Simulation summary

Task: estimate the r²SCAN molecular dynamics result for one impact of a neutral 25 eV Kr atom on bare Si(100) p(2x2) slab with tilted dimers (θi = 0° from the normal, aim point 0.1 Å off the topmost Si, impact parameter b = 0.10 Å (top Si) and 1.82 Å (Si, 1.4 Å deep), T_slab = 0 K, depth = 0 at the topmost host atom, positive downward) (remark: one trajectory, not a mean).
Answer: projectile depth in the 69.8 fs snapshot -0.09 Å, projectile depth in the 121.3 fs snapshot 1.18 Å, projectile depth in the 205.3 fs snapshot 1.41 Å, projectile depth in the 304.3 fs snapshot -0.31 Å and projectile depth in the 358.3 fs snapshot -1.54 Å

Task: estimate the r²SCAN molecular dynamics result for one impact of a neutral 50 eV Ar atom on structurally reorganized variant of NH2- and NH-bearing amorphous Si3N4 (incident 75° off normal, on a line 0.93 Å from H 0.8 Å below the top and 1.55 Å from N 1.4 Å below the top, slab at 0 K, depth measured down from the highest host atom, negative above it) (remark: one trajectory, not a mean; a learned potential made the glass).
Answer: projectile depth in the 22.6 fs snapshot -0.16 Å, projectile depth in the 27.2 fs snapshot -0.14 Å, projectile depth in the 54.4 fs snapshot -0.30 Å, projectile depth in the 81.6 fs snapshot -0.55 Å, projectile depth in the 108.7 fs snapshot -1.02 Å and projectile depth in the 135.8 fs snapshot -1.69 Å